Calculated properties

formula	symmetry	case	theory	remark	effective mass of electrons [m0]
KMg4PAs2	No. 123	at 2 GPa	HSE	doubtful	0.38
2H-tungsten diselenide	-	+2.25% shear strain between [11-20] and [1-100]	LDA	doubtful	0.50
In7GaSe4S4	No. 156	+1.5% uniaxial strain along [0001], other dimensions held	rev-vdW-DF2	-	0.12
InAl3BAs5	Cm	-	SCAN	-	0.40